{"formula": "NiSrTeO6", "sg": "P312", "case": "(11-20) slab, film thickness 10.0 Å", "xc": "r²SCAN+rVV10", "remark": "doubtful: the cells may be in different spin or electronic states, so their differences needn't come from the stated change", "EA [eV]": 5.86}
{"formula": "KScS2", "sg": "R-3m", "case": "(11-20) surface, 9.5 Å film", "xc": "r²SCAN", "EA [eV]": 2.69}
{"formula": "Ga2InAs2Sb", "sg": "Imm2", "case": "(100) slab, film thickness 6.3 Å", "xc": "r²SCAN", "EA [eV]": 4.52}
{"formula": "CoPSe", "sg": "P21/c", "case": "(100) slab, film thickness 16.6 Å", "xc": "HISS", "EA [eV]": 4.28}